β-gallia (C2/m, monoclinic), gold-for-gallium substitution (AuGa), octahedral Ga site, neutral by HSE06 hybrid DFT -> interatomic distance r(Au–O) to the 5th closest O atom 2.45 angstrom, k_stretch(Au–O) for the 5th nearest O 2.6 eV/Å², interatomic distance r(Au–O) to the 6th closest O atom 2.50 angstrom, k_stretch(Au–O) for the 6th nearest O 2.6 eV/Å²